DFT results

Ti8C5 (R-3m, rhombohedral), -2.25% (0001) biaxial strain
functional: DFT-LDA
DOS near EF (about ±0.4 eV): 0.515 states/eV per atom

Ta5NbN6 (P-6), +2.4% uniaxial strain along [11-20]
functional: DFT (PBEsol)
DOS near EF (about ±0.4 eV): 0.113 states/eV per atom
strain energy: 8.421 meV/atom
uniaxial tensile stress (negative in compression): 10.25 GPa